Simulation summary

Task: estimate the vdW-DF-C09 result for molybdenum phosphide (P-6m2) (+2.25% shear strain between [11-20] and [1-100]).
Answer: DOS near EF (about ±0.2 eV) 0.391 states/eV per atom, mean magnitude of the group velocity on the Fermi surface 6.205 10⁵ m/s, intraband plasma frequency ωp (isotropic average) 5.471 eV, directionally averaged resistivity–mean free path product 11.24 10⁻¹⁶ Ω m², strain energy per atom 2.466 meV/atom and shear stress 2.444 GPa